At the r2SCAN meta-GGA level, Ag2LaAs2 (silver lanthanum arsenide) in P-3m1, #164 shows a phonon-limited in-plane resistivity ρ_ab at 300 K of 25.56 μΩ-cm, a phonon-limited resistivity along the c axis at 300 K of 26.34 μΩ-cm, an electron-phonon coupling constant λ of 0.357 and an average distance an electron travels between collisions at 300 K of 6.676 nm.

According to GGA-PBEsol, CaTiSnO5 (calcium titanium tin oxide) in C2/c, #15 has a formation enthalpy of -2.51 eV atom⁻¹.